| compound | symmetry | functional | compression modulus [GPa] |
|---|---|---|---|
| ordered AlAs0.2Sb0.8 | #160 | PET-OMAD-S (machine-learned potential) | 53 |
| Cd7STe6 | #166 | PET-OMAD-S (machine-learned potential) | 55 |